Simulation summary

* Pb₂C₂O₄Cl₂ (#12), holes: r2SCAN+SOC largest ratio of power factor to scattering time at room temperature 22 ×10¹⁰ W/(m K² s), largest ratio of power factor to scattering time at 600 K 40 ×10¹⁰ W/(m K² s), largest ratio of power factor to scattering time at 900 K 47 ×10¹⁰ W/(m K² s)